DFT results

compound & symmetry & case & theory & remark & result & observed \\
\hline
Ti₃Ir₂Ge₃(101̄0) surface & P6̄2m, no. 189 & 6.1 Å film & DFT-HSE06 & - & D(E) averaged from about 0.2 eV below to about 0.2 eV above EF 0.501 states/eV per atom & - \\
M-yttrium orthotantalate(110) surface & - & 14.2 Å film & DFT-PBEsol & - & ionization potential (IP) 5.36 eV & - \\
Bi₂Se₃O₁₀ & C2/c, no. 15 & As replacing O (AsO) (site 4 of 5), 1 in 20 & DFT-PBEsol & - & net magnetic moment of the simulation cell (spin only) 1 Bohr magnetons & - \\
Mg2Ga2S2Se3 & P-3m1 & sheet, 2 layers & HISS & - & electron affinity (EA) 3.53 eV & - \\
Rb₄HfTe₄(110) surface & I4̄2m, no. 121 & 20.9 Å film & DFT-r2SCAN & - & electron affinity (EA) 1.73 eV & - \\
Y₁₂Ni₆Sn & Im3̄, no. 204 & Pd replacing Ni (PdNi), 1 in 12 & HISS & - & D(E) averaged from about 0.4 eV below to about 0.4 eV above EF 0.621 states/eV per atom & - \\
Cu₂HfS₂Se(100) surface & C2/m, no. 12 & 9.2 Å film & WC & - & ionization potential (IP) 4.81 eV & - \\
InAlP2 & I-42d & Zn substituting for In, 1 in 8 & DFT (LDA) & doubtful: it includes the strain energy of another functional's geometry & ΔE_sub 0.83 eV & - \\
InGa₆As₇ & Imm2, no. 44 & - & DFT-r2SCAN & - & unit cell dimension a 4.049 angstrom; lattice constant b 28.37 angstrom; c lattice constant 5.728 angstrom & - \\
NiAu₂Zn & P4/mmm, no. 123 & - & DFT-r2SCAN & - & unit cell dimension a 3.959 angstrom; c lattice constant 3.741 angstrom & - \\
wurtzite cadmium(II) selenide & - & - & DFT-HSE06 & - & calculated maximum gap around the Fermi energy 1.580 eV; calculated E_gap (HOMO-LUMO) 1.580 eV & band gap = 1.74 eV (300 K) \\
Sr₂OPo & P4/nmm, no. 129 & - & DFT-r2SCAN & - & hole effective mass (harmonic mean over directions) 0.621 m_e & - \\
half-Heusler HfRhAs & F-43m & Y substituting for Hf, 1 in 8 & DFT (LDA) & - & ΔE_sub 0.18 eV & - \\
Nb5Si3 & P63/mcm & K substituting for Nb (8-fold site), 1 in 20 & DFT-HSE06 & - & ΔE_sub 7.01 eV & - \\
L12 FePd₃ & Pm3̄m, no. 221 & - & PBEsol+DMFT & - & highest long-lived on-site d-electron moment in the paramagnetic (PM) phase 3.021 Bohr magnetons; largest unscreened (instantaneous) d-shell local moment 3.125 Bohr magnetons & - \\
CaSn₂Te₃(101̄0) surface & P3̄m1, no. 164 & 15.4 Å film & DFT-r2SCAN & - & electron affinity (EA) 3.99 eV & - \\
Li4MgZnCd2As4 & I-42m & - & DFT (LDA) & - & hole effective mass (harmonic mean over directions) 0.124 m_e; VRH shear modulus G 37.57 GPa; isotropic Young's modulus in the Voigt–Reuss–Hill (VRH) scheme 93.29 GPa; Γ-point frequency of the computational cell's topmost phonon branch 382.0 cm⁻¹; ΔE_mix vs. P4̄m2 Li₂MgCdAs₂ and P4̄m2 Li₂ZnCdAs₂ 1.637 meV per atom; Poisson's ratio (Hill) 0.241 & - \\
Li2BaMg2Si2 & R-3m & - & DFT (LDA) & doubtful: it includes the strain energy of another functional's geometry & E_form -0.36 eV atom⁻¹ & - \\
HfCrSi(010) surface & Pnma, no. 62 & 3.4 Å film & DFT-HSE06 & doubtful: it includes the strain energy of another functional's geometry & γ_surf 2.41 J/m2 & - \\
Ta4WC5 & - & (100) film, about 14 Å thick ({211} on the underlying cubic axes), with V for the outermost Ta & PBEsol+DMFT & - & highest long-lived on-site d-electron moment in the paramagnetic (PM) phase 0.630 Bohr magnetons; largest unscreened (instantaneous) d-shell local moment 1.879 Bohr magnetons; quasiparticle mass enhancement 1.328 & - \\
TaGa₂Al & - & (100)-oriented film, about 11 Å thick ({110} on the underlying tetragonal axes), with Sn for the outermost Al & HISS & - & vacuum work function 4.71 eV & - \\
Mg2SnSiN4 & P2221 & neutral N vacancy (next to 1 Si), 32-atom cell & DFT-PBEsol & doubtful: the moment doesn't fit the electron count, so bands are partly filled on this k-mesh & net magnetic moment of the simulation cell (spin only) 0.780 Bohr magnetons; largest local magnetic moment (spin contribution) 0.076 Bohr magnetons & - \\
Sc4Ir2Rh & R-3m & (0001) surface, 14.6 Å film & r²SCAN+D3(BJ)-ATM+SOC & - & D(E) averaged from about 0.2 eV below to about 0.2 eV above EF 0.547 states/eV per atom & - \\
MgHfN2 & Fdd2 & - & HSE06+BSE & - & reflectance (589 nm) 17.67 %; index of refraction at 589 nm 2.450 & - \\